Calculations on the ligand transfer F* + TiCl4 → Cl* + TiFCl3, which hands Cl to a top Hf atom (originally bonded to 5 F and 3 O; already with 1 Cl in place of as many F) on F-terminated m-HfO2(-111) (18.3 F nm⁻²) (1.31 nm² cell) with HSE06-D3(BJ)//r²SCAN+rVV10 (remark: not checked against measurements; the ligand ends on another atom; the starting surface has a lower form; the surface is metastable, as it has a lower form) yield an energy change from the most tightly bound state found to the separated products of 1.35 eV.